First-principles data

CSi2 (P-3m1), (10-10) surface, 8.3 Å film by rev-vdW-DF2 → work function φ 4.95 eV
Cs2NaFeF6(1 1 0) surface (Fm-3m, No. 225), t_film = 9.2 Å by PBEsol → average distance from each atom to its closest neighbor 2.185 Å, extent of the slab's atomic coordinates along the surface normal 8.732 Å, separation of the closest pair of atoms 1.884 Å
MoSeTe (P-6m2), Bi substituting for Se, 1 in 8 by rev-vdW-DF2 → substitution energy E_sub 1.89 eV
rock-salt LaSb (Fm-3m), neutral La vacancy, 32-atom cell, Sb-rich by PBE+D3(BJ) (remark: doubtful: it includes the strain energy of another functional's geometry) → E_f 3.34 eV